Computed values

HSE06 hybrid DFT gives the (010) CFe2Ge2ScY surface (No. 8) (5.8 Å thick) a calculated bandgap of 0.00 eV.